Relaxed structures from a DFT study of Cu on Ga's site at the threading screw (c-type) dislocation in GaN (P63mc)

They can include metastable forms and reference structures, such as a clean host or a free molecule. Learned potentials proposed many of the starting structures, and made any amorphous part.

The defect in the dipole's cell (CuGa335N336, net moment 2 μB), relaxed in r2SCAN:
672
Lattice="17.5781 -19.2567 2.5678 20.6375 19.2567 -2.5087 0 0 10.3674" pbc="T T T"
N 15.379 13.302 -1.386
N 16.967 10.536 -1.336
N 23.312 10.562 -1.303
N 24.895 13.328 -1.292
N 20.139 10.553 -1.241
N 18.545 13.314 -1.186
N 21.721 13.324 -1.159
N 23.291 16.093 -0.989
Ga 13.75 8.7 -0.914
Ga 26.522 8.727 -0.89
N 20.114 16.084 -0.945
Ga 15.346 11.453 -0.796
Ga 15.346 5.951 -0.656
Ga 24.922 5.987 -0.678
Ga 16.942 8.703 -0.681
Ga 23.329 8.727 -0.667
Ga 24.925 11.475 -0.733
Ga 20.135 8.718 -0.596
Ga 18.536 11.46 -0.616
Ga 21.731 11.47 -0.596
Ga 16.933 14.209 -0.568
Ga 18.541 5.964 -0.507
Ga 21.732 5.978 -0.511
Ga 20.126 14.213 -0.458
Ga 23.32 14.221 -0.509
N 4.249 3.241 -0.253
Ga 16.954 3.213 -0.325
Ga 20.143 3.225 -0.276
Ga 23.323 3.244 -0.343
Ga 18.515 16.957 -0.237
Ga 21.702 16.966 -0.224
Ga 12.199 0.469 0.02
Ga 15.385 0.466 -0.008
Ga 18.567 0.469 0.007
Ga 21.737 0.482 0.016
Ga 24.878 0.518 -0.008
N 32.808 3.209 0.002
N 7.494 3.229 0.064
N 9.261 0.39 0.234
Ga 2.63 2.293 0.229
Ga 23.383 -2.263 0.388
Ga 5.822 2.29 0.357
Ga 34.46 2.262 0.383
N 28.252 -3.168 0.494
Ga 13.825 -2.284 0.479
N 9.053 5.95 0.505
N 31.228 5.962 0.47
Ga 26.563 -2.24 0.625
N 29.583 3.206 0.642
Ga 31.257 2.244 0.652
N 10.621 8.704 0.698
N 29.654 8.728 0.732
Ga 24.979 -5.018 0.788
N 8.947 -3.147 0.776
N 10.734 3.213 0.818
Ga 32.873 5.018 0.846
N 7.428 -5.926 0.918
Ga 12.245 -5.029 0.904
Ga 10.636 -2.255 0.933
Ga 9.045 2.387 0.879
Ga 7.39 5.037 0.874
N 28.065 5.962 0.927
N 12.221 5.945 0.975
N 13.793 8.698 1.042
Ga 10.65 -7.774 1.138
Ga 26.568 -7.783 1.083
N 26.485 8.73 1.066
Ga 28.15 -5.002 1.193
N 31.377 -3.165 1.156
Ga 8.983 7.782 1.151
N 15.392 11.441 1.157
N 24.899 11.496 1.223
N 5.813 -3.165 1.317
N 26.497 3.173 1.338
Ga 29.714 5.021 1.309
N 15.372 5.921 1.301
N 24.904 5.954 1.277
N 16.965 8.688 1.273
N 23.314 8.721 1.287
N 18.553 11.465 1.338
Ga 29.739 -7.79 1.45
Ga 9.063 -4.99 1.36
N 13.799 3.138 1.44
Ga 10.581 5.029 1.395
N 18.552 5.933 1.448
N 21.73 5.948 1.443
N 20.138 8.707 1.357
N 21.725 11.48 1.357
N 16.976 14.226 1.386
N 23.308 14.252 1.446
Ga 7.477 -7.773 1.496
N 34.516 -3.169 1.523
Ga 29.731 -2.21 1.547
Ga 12.162 7.788 1.539
Ga 28.116 7.801 1.541
N 20.137 14.237 1.496
N 16.971 3.166 1.632
N 23.333 3.184 1.614
Ga 13.756 10.536 1.65
Ga 31.326 -5.037 1.69
N 7.163 -0.376 1.67
N 28.255 0.361 1.716
N 20.153 3.179 1.68
Ga 26.523 10.564 1.714
N 18.546 16.994 1.716
N 21.712 17.002 1.731
Ga 5.875 -5.034 1.784
N 4.164 -0.392 1.808
Ga 28.131 2.3 1.838
Ga 26.53 5.056 1.813
Ga 15.347 7.783 1.842
Ga 24.931 7.81 1.846
Ga 15.37 13.255 1.845
Ga 7.396 -2.259 1.891
N 1.021 -0.41 1.854
N 32.872 -0.377 1.876
N 36.064 -0.412 1.924
N 15.41 0.395 1.949
Ga 13.752 5.029 1.871
Ga 16.951 10.527 1.895
Ga 23.333 10.559 1.926
Ga 24.928 13.317 1.936
N 12.246 0.293 1.974
N 18.587 0.418 1.963
N 21.774 0.426 1.974
N 24.976 0.415 1.956
Ga 18.545 7.791 1.998
Ga 21.738 7.805 2.001
Ga 20.14 10.547 1.989
Ga 18.542 13.288 2.043
N 29.53 -0.282 2.058
Ga 12.228 2.224 2.057
Ga 16.95 5.041 2.099
Ga 23.337 5.06 2.083
Ga 21.733 13.302 2.07
N 18.609 -16.021 2.244
Ga 4.246 -2.28 2.189
Ga 32.901 -2.295 2.159
N 2.619 2.35 2.185
Ga 20.145 5.051 2.164
Ga 23.32 16.057 2.237
N 15.394 -16.031 2.301
N 17.015 -2.337 2.28
N 20.209 -2.326 2.265
N 23.415 -2.321 2.347
Ga 8.802 0.342 2.311
Ga 15.382 2.287 2.319
Ga 24.939 2.315 2.282
N 34.442 2.339 2.343
N 5.806 2.375 2.306
Ga 20.127 16.043 2.283
N 13.834 -2.361 2.431
Ga 18.564 2.298 2.398
Ga 21.75 2.308 2.397
N 16.999 -13.289 2.485
N 20.213 -13.283 2.494
N 18.613 -5.072 2.489
N 21.816 -5.06 2.538
N 13.786 -13.294 2.646
N 18.608 -10.543 2.585
N 16.998 -7.807 2.635
N 20.225 -7.8 2.621
N 15.415 -5.079 2.585
N 26.648 -2.337 2.603
Ga 2.598 0.464 2.589
Ga 5.715 0.472 2.589
N 31.231 2.416 2.641
N 23.428 -13.289 2.687
N 15.396 -10.552 2.669
N 21.821 -10.543 2.67
N 25.014 -5.048 2.744
Ga 17.005 -0.457 2.701
Ga 20.181 -0.449 2.705
Ga 23.368 -0.433 2.733
Ga 34.48 0.441 2.692
Ga 31.363 0.539 2.695
Ga 37.654 0.455 2.666
Ga 17.015 -16.97 2.797
N 13.806 -7.816 2.791
N 23.421 -7.798 2.755
Ga 13.847 -0.462 2.751
Ga 26.569 -0.427 2.753
N 8.965 2.261 2.841
N 7.426 5.055 2.827
N 32.845 5.073 2.801
N 12.196 -10.54 2.903
N 25.02 -10.55 2.915
N 12.229 -5.091 2.857
N 10.68 -2.418 2.895
Ga 18.606 -14.213 3.047
N 26.607 -7.796 3.039
Ga 18.616 -3.208 2.981
Ga 21.803 -3.192 3.019
Ga 4.2 3.215 2.974
Ga 15.419 -14.224 3.116
Ga 21.789 -14.213 3.14
N 10.606 -7.773 3.095
Ga 15.444 -3.214 3.067
Ga 10.725 -0.534 3.095
N 9.035 7.766 3.108
Ga 17.016 -11.465 3.214
Ga 20.201 -11.458 3.218
Ga 18.614 -8.705 3.243
Ga 17.027 -5.965 3.211
Ga 20.21 -5.954 3.19
N 28.204 -5.06 3.152
Ga 25 -3.168 3.194
Ga 32.876 3.197 3.224
Ga 15.43 -8.72 3.339
Ga 21.798 -8.704 3.321
Ga 23.39 -5.943 3.315
N 9.009 -4.992 3.321
Ga 7.375 3.179 3.276
N 29.632 5.03 3.27
Ga 13.83 -11.47 3.378
Ga 23.382 -11.463 3.397
N 29.787 -7.798 3.407
Ga 13.855 -5.978 3.382
Ga 12.305 -3.244 3.359
N 10.628 4.971 3.357
Ga 24.974 -8.709 3.539
N 7.432 -7.756 3.453
N 29.931 -2.481 3.491
N 12.206 7.753 3.497
N 28.067 7.794 3.498
Ga 12.24 -8.707 3.566
Ga 26.557 -5.951 3.611
N 31.416 -5.087 3.639
N 13.792 10.529 3.606
Ga 10.652 -11.468 3.676
Ga 10.656 -5.938 3.723
N 5.844 -4.981 3.743
Ga 28.19 -3.235 3.718
Ga 8.978 5.928 3.729
Ga 31.291 5.944 3.696
N 26.487 10.563 3.67
N 27.96 2.251 3.793
N 13.797 4.987 3.828
N 26.462 5.041 3.768
N 15.378 7.764 3.797
N 24.896 7.802 3.801
N 16.967 10.536 3.848
N 15.379 13.302 3.797
Ga 9.064 -8.697 3.898
Ga 28.149 -8.713 3.872
N 7.429 -2.174 3.85
Ga 29.634 3.212 3.879
Ga 10.572 8.7 3.925
N 20.139 10.553 3.942
N 23.313 10.562 3.88
N 24.895 13.329 3.892
Ga 29.748 -5.97 4.039
Ga 9.078 -3.17 3.979
N 12.242 2.179 4.003
Ga 10.569 3.144 4.008
N 23.305 5.039 4.036
N 18.554 7.78 3.951
N 21.725 7.795 3.954
Ga 29.703 8.718 3.959
N 18.545 13.314 3.998
N 21.721 13.324 4.024
Ga 7.478 -5.933 4.145
N 32.984 -2.268 4.108
N 4.254 -2.234 4.145
Ga 29.729 -0.706 4.135
N 16.967 5.012 4.053
N 20.14 5.027 4.117
N 24.873 2.283 4.233
Ga 12.155 5.934 4.202
Ga 28.107 5.972 4.156
N 20.114 16.085 4.239
N 23.291 16.093 4.194
N 15.383 2.247 4.272
Ga 13.75 8.7 4.27
Ga 26.522 8.727 4.294
Ga 31.391 -3.309 4.406
N 18.559 2.265 4.352
N 21.727 2.275 4.351
Ga 15.346 11.453 4.387
Ga 5.893 -3.179 4.541
N 2.645 0.501 4.541
N 5.854 0.531 4.523
Ga 15.346 5.951 4.528
Ga 24.921 5.987 4.505
Ga 16.942 8.703 4.503
Ga 23.329 8.727 4.516
Ga 24.925 11.475 4.451
N 34.488 0.479 4.645
N 37.67 0.491 4.62
Ga 26.503 3.255 4.565
Ga 20.135 8.718 4.587
Ga 18.536 11.46 4.568
Ga 21.731 11.47 4.588
Ga 16.933 14.209 4.615
Ga 34.523 -3.23 4.75
N 13.775 -0.508 4.708
N 16.977 -0.492 4.656
N 20.158 -0.483 4.659
N 23.316 -0.478 4.686
N 26.407 -0.473 4.715
N 31.3 0.405 4.656
Ga 13.748 3.202 4.662
Ga 18.541 5.963 4.677
Ga 21.732 5.978 4.672
Ga 20.126 14.213 4.726
Ga 23.321 14.222 4.675
N 17.005 -16.918 4.754
Ga 23.322 3.244 4.841
N 18.601 -3.23 4.937
Ga 7.503 -0.413 4.909
Ga 28.007 0.522 4.919
N 4.252 3.237 4.931
Ga 16.954 3.212 4.859
Ga 20.143 3.224 4.908
Ga 18.515 16.958 4.947
N 18.605 -14.174 5.002
N 15.393 -3.235 5.024
N 21.808 -3.223 4.976
Ga 4.254 -0.45 5.041
Ga 21.702 16.966 4.96
N 15.402 -14.185 5.07
N 21.805 -14.169 5.093
N 20.215 -5.968 5.142
Ga 1.054 -0.459 5.082
Ga 32.891 -0.507 5.088
Ga 36.084 -0.474 5.149
N 10.467 -0.402 5.08
N 16.996 -11.448 5.161
N 20.22 -11.442 5.164
N 18.612 -8.707 5.193
N 17.007 -5.974 5.164
N 25.022 -3.215 5.155
Ga 12.202 0.466 5.2
Ga 15.386 0.465 5.176
Ga 18.567 0.467 5.191
Ga 21.736 0.481 5.2
Ga 24.877 0.516 5.176
N 7.497 3.226 5.248
N 32.807 3.207 5.186
N 13.798 -11.448 5.333
N 15.4 -8.711 5.288
N 21.824 -8.708 5.27
N 13.796 -5.967 5.338
N 23.424 -5.963 5.271
N 12.169 -3.211 5.322
N 23.418 -11.452 5.351
N 9.274 0.373 5.43
Ga 2.631 2.293 5.412
Ga 15.416 -16.059 5.527
Ga 18.601 -16.044 5.472
N 12.196 -8.705 5.521
N 25.022 -8.717 5.494
Ga 17.01 -2.291 5.51
Ga 20.194 -2.285 5.493
Ga 5.825 2.287 5.54
N 10.604 -11.466 5.633
N 26.624 -5.955 5.57
Ga 23.381 -2.267 5.572
Ga 34.459 2.26 5.567
Ga 17.011 -13.297 5.72
Ga 20.195 -13.288 5.729
N 10.59 -5.937 5.683
Ga 18.612 -5.047 5.723
N 28.252 -3.169 5.678
Ga 13.829 -2.289 5.664
N 9.054 5.949 5.688
N 31.226 5.961 5.654
Ga 18.608 -10.552 5.812
N 28.201 -8.727 5.829
Ga 15.432 -5.049 5.82
Ga 21.794 -5.037 5.772
Ga 26.562 -2.241 5.809
Ga 31.256 2.243 5.836
N 29.582 3.205 5.827
Ga 13.833 -13.302 5.872
Ga 23.376 -13.3 5.914
Ga 15.425 -10.55 5.903
Ga 21.793 -10.543 5.904
N 9.018 -8.701 5.854
Ga 17.028 -7.811 5.882
Ga 20.2 -7.804 5.869
N 10.623 8.704 5.882
N 29.653 8.728 5.916
Ga 13.838 -7.799 6.025
Ga 23.388 -7.79 5.988
N 29.793 -5.953 5.996
Ga 24.978 -5.02 5.973
N 8.949 -3.148 5.959
N 10.735 3.212 6
Ga 32.871 5.017 6.029
Ga 24.978 -10.552 6.143
Ga 12.239 -10.548 6.131
N 7.429 -5.926 6.102
Ga 12.248 -5.033 6.089
Ga 10.641 -2.26 6.112
Ga 9.047 2.387 6.063
Ga 7.392 5.035 6.057
N 28.064 5.962 6.111
N 12.222 5.944 6.159
N 13.794 8.697 6.225
N 26.485 8.73 6.25
Ga 10.652 -7.775 6.321
Ga 26.567 -7.784 6.267
N 31.376 -3.165 6.34
Ga 8.985 7.781 6.334
N 15.392 11.442 6.341
Ga 28.149 -5.002 6.377
N 24.899 11.496 6.406
Ga 9.065 -4.991 6.544
N 5.814 -3.164 6.5
N 26.497 3.173 6.522
Ga 29.713 5.02 6.493
N 15.372 5.921 6.485
N 24.903 5.955 6.461
N 16.965 8.688 6.457
N 20.138 8.707 6.541
N 23.314 8.721 6.471
N 18.553 11.466 6.521
N 21.725 11.481 6.541
Ga 29.739 -7.791 6.634
N 13.799 3.138 6.623
Ga 10.581 5.029 6.578
N 18.552 5.934 6.631
N 21.73 5.948 6.627
N 16.976 14.227 6.569
N 23.308 14.253 6.63
Ga 7.478 -7.773 6.679
N 34.516 -3.169 6.707
Ga 29.731 -2.21 6.731
Ga 12.163 7.788 6.723
Ga 28.115 7.801 6.725
N 20.137 14.237 6.679
N 16.971 3.166 6.816
N 23.332 3.184 6.798
Ga 13.757 10.536 6.834
Ga 31.326 -5.037 6.874
N 7.167 -0.372 6.857
N 28.254 0.361 6.9
N 20.153 3.179 6.864
Ga 26.522 10.565 6.898
N 18.546 16.994 6.9
N 21.712 17.002 6.914
Ga 5.876 -5.033 6.968
N 1.022 -0.409 7.037
N 4.164 -0.391 6.991
Ga 28.13 2.3 7.021
Ga 26.53 5.056 6.996
Ga 15.347 7.783 7.025
Ga 24.931 7.81 7.03
Ga 15.37 13.255 7.028
Ga 7.397 -2.259 7.074
N 32.872 -0.375 7.06
N 36.064 -0.411 7.107
N 15.41 0.395 7.132
N 18.587 0.419 7.147
N 24.976 0.416 7.14
Ga 13.752 5.029 7.054
Ga 16.951 10.527 7.078
Ga 23.333 10.559 7.11
Ga 24.928 13.317 7.12
N 29.53 -0.282 7.242
N 12.244 0.296 7.157
N 21.773 0.426 7.158
Ga 12.226 2.228 7.239
Ga 18.545 7.791 7.182
Ga 21.738 7.805 7.185
Ga 20.14 10.547 7.173
Ga 18.542 13.288 7.227
Ga 32.901 -2.295 7.343
Ga 16.95 5.041 7.283
Ga 20.145 5.051 7.347
Ga 23.337 5.06 7.267
Ga 21.733 13.302 7.253
N 18.61 -16.023 7.428
Ga 4.247 -2.28 7.373
N 20.208 -2.326 7.449
N 2.619 2.352 7.369
Ga 23.32 16.057 7.421
N 15.392 -16.035 7.484
N 17.016 -2.337 7.464
N 23.415 -2.319 7.53
Ga 8.798 0.348 7.505
Ga 15.381 2.288 7.502
Ga 24.939 2.316 7.465
N 34.443 2.341 7.527
N 5.806 2.378 7.49
Ga 20.126 16.043 7.466
N 13.834 -2.359 7.615
Ga 18.563 2.298 7.582
Ga 21.75 2.308 7.581
N 16.991 -13.298 7.673
N 20.22 -13.291 7.682
N 18.605 -10.606 7.717
N 18.613 -5.078 7.675
N 21.817 -5.057 7.723
N 13.783 -13.298 7.83
N 16.958 -7.812 7.813
N 20.268 -7.799 7.797
N 15.416 -5.078 7.77
N 26.648 -2.336 7.787
Ga 2.598 0.466 7.772
Ga 5.712 0.475 7.773
Ga 37.654 0.456 7.85
N 31.231 2.417 7.825
N 23.431 -13.293 7.871
N 15.391 -10.559 7.856
N 21.826 -10.549 7.858
N 23.434 -7.801 7.941
N 25.014 -5.048 7.928
Ga 13.847 -0.461 7.935
Ga 17.006 -0.458 7.885
Ga 20.18 -0.449 7.889
Ga 23.368 -0.433 7.916
Ga 26.569 -0.427 7.937
Ga 34.481 0.442 7.876
Ga 31.364 0.54 7.88
Ga 17.015 -16.97 7.981
N 13.793 -7.818 7.977
N 12.227 -5.088 8.041
N 8.966 2.26 8.024
N 7.426 5.056 8.011
N 32.846 5.075 7.986
N 25.022 -10.552 8.099
N 12.193 -10.542 8.088
N 10.677 -2.407 8.075
Ga 18.606 -14.21 8.228
N 26.611 -7.797 8.223
Ga 18.616 -3.214 8.165
Ga 21.802 -3.193 8.202
Ga 4.199 3.219 8.157
Ga 15.416 -14.227 8.3
Ga 21.792 -14.216 8.325
N 10.601 -7.772 8.278
N 28.204 -5.06 8.336
Ga 15.445 -3.216 8.25
Ga 10.738 -0.526 8.28
N 9.034 7.767 8.292
Ga 17.027 -11.455 8.391
Ga 20.188 -11.445 8.395
Ga 17.032 -5.99 8.391
Ga 20.207 -5.978 8.37
Ga 24.999 -3.168 8.377
Ga 32.877 3.199 8.408
Cu 18.612 -8.755 8.472
Ga 15.43 -8.724 8.521
Ga 21.797 -8.706 8.503
Ga 23.389 -5.945 8.495
N 9.009 -4.989 8.505
Ga 12.303 -3.241 8.541
Ga 7.374 3.18 8.461
N 10.628 4.972 8.54
N 29.633 5.031 8.453
Ga 13.828 -11.473 8.562
Ga 23.382 -11.465 8.58
N 7.43 -7.755 8.637
N 29.789 -7.798 8.59
Ga 13.856 -5.979 8.563
Ga 12.235 -8.708 8.749
Ga 24.98 -8.711 8.722
N 29.931 -2.481 8.674
N 12.206 7.754 8.681
N 28.067 7.794 8.682
Ga 26.557 -5.951 8.794
N 31.417 -5.087 8.823
N 13.792 10.529 8.79
Ga 10.65 -11.469 8.86
Ga 10.655 -5.937 8.907
N 5.844 -4.98 8.926
Ga 28.19 -3.234 8.901
Ga 8.978 5.929 8.913
Ga 31.291 5.945 8.88
N 26.486 10.563 8.853
N 7.428 -2.17 9.034
N 27.96 2.252 8.977
N 13.797 4.988 9.012
N 26.463 5.041 8.951
N 15.378 7.765 8.981
N 24.896 7.802 8.984
Ga 9.062 -8.697 9.082
Ga 28.152 -8.713 9.056
Ga 29.634 3.212 9.062
N 18.554 7.78 9.135
N 21.725 7.795 9.138
Ga 10.572 8.7 9.109
Ga 29.703 8.718 9.142
Ga 29.749 -5.97 9.223
Ga 9.076 -3.167 9.164
N 12.242 2.182 9.185
Ga 10.573 3.147 9.197
N 16.967 5.013 9.237
N 23.305 5.04 9.22
Ga 7.477 -5.932 9.328
N 32.984 -2.267 9.291
N 4.254 -2.233 9.329
Ga 29.73 -0.706 9.319
N 20.14 5.028 9.3
Ga 28.108 5.972 9.339
N 24.874 2.284 9.417
Ga 12.156 5.935 9.386
N 15.383 2.248 9.456
N 18.559 2.266 9.536
N 21.728 2.276 9.534
Ga 31.391 -3.308 9.59
Ga 5.893 -3.178 9.725
N 2.643 0.502 9.725
N 5.848 0.534 9.705
Ga 26.504 3.256 9.748
N 16.976 -0.489 9.839
N 20.159 -0.481 9.843
N 31.301 0.407 9.84
N 34.489 0.48 9.829
N 37.669 0.492 9.804
Ga 13.748 3.203 9.846
N 17.005 -16.916 9.938
Ga 34.523 -3.229 9.933
N 13.771 -0.504 9.891
N 23.317 -0.475 9.869
N 26.408 -0.472 9.898
N 18.6 -3.224 10.12
Ga 7.497 -0.407 10.095
Ga 28.008 0.523 10.102
N 18.604 -14.171 10.184
N 15.389 -3.226 10.207
N 21.81 -3.215 10.159
Ga 4.252 -0.449 10.225
N 15.403 -14.18 10.256
N 21.803 -14.164 10.279
N 17 -5.953 10.345
N 20.22 -5.949 10.325
N 25.023 -3.213 10.339
Ga 1.054 -0.459 10.266
Ga 32.892 -0.506 10.272
Ga 36.084 -0.473 10.333
N 10.457 -0.392 10.259
N 17.007 -11.432 10.353
N 20.207 -11.426 10.357
N 18.609 -8.646 10.443
N 13.801 -11.444 10.517
N 23.415 -11.448 10.535
N 15.397 -8.7 10.477
N 21.824 -8.697 10.459
N 13.792 -5.961 10.521
N 23.426 -5.959 10.454
N 12.164 -3.205 10.505
Ga 15.418 -16.055 10.711
Ga 18.601 -16.041 10.655
N 12.193 -8.703 10.706
N 25.023 -8.716 10.679
Ga 17.008 -2.287 10.692
Ga 20.195 -2.281 10.676
N 10.605 -11.466 10.817
N 26.624 -5.954 10.754
Ga 17.014 -13.288 10.896
Ga 20.191 -13.279 10.905
N 10.588 -5.936 10.866
Ga 18.612 -5.04 10.9
Ga 21.8 -5.026 10.949
Ga 18.606 -10.507 10.986
N 9.017 -8.701 11.038
N 28.202 -8.727 11.013
Ga 17.016 -7.78 11.044
Ga 20.206 -7.775 11.028
Ga 15.426 -5.038 10.997
Ga 13.833 -13.299 11.056
Ga 23.375 -13.297 11.097
Ga 15.426 -10.541 11.082
Ga 21.79 -10.534 11.083
Ga 13.833 -7.794 11.204
Ga 23.391 -7.785 11.167
N 29.793 -5.953 11.18
Ga 24.977 -10.551 11.326
Ga 12.24 -10.546 11.314
